Simulation summary

Hf3ScN4 (space group Pm-3m, no. 221)
functional: DFT (r2SCAN)
contrast of the reflectance between polarisations at 555 nm: 0 points